Computed values

Formula; Space group; System; Functional; Result; observed
CdTi2(110) surface; I4/mmm; 6.1 Å film; GGA-PBE; workfunction 3.75 eV; -
omega-phase Ti; -; -; GGA-PBE; "unit cell dimension a 4.581 Å; cell length c 2.832 Å; mass per unit volume 4.633 g/cc; average nearest-neighbor distance 2.707 Å; shortest interatomic contact 2.645 Å"; "a = 4.625, c = 2.813 Å (ω, hP2, metastable, decompressed); Ti (P63/mmc): density 4.5 g/cm³ (298 K)"